First-principles data

Compound & Symmetry & System & Method & Density of states within about 0.2 eV of the Fermi level [states/eV per atom] \\
\hline
Pt5Li & P4/mmm & - & hybrid DFT (HSE06) & 0.887 \\
ZrPt$_8$ & I4/mmm & fixed WPt$_8$ cell & DFT (r2SCAN) & 0.847 \\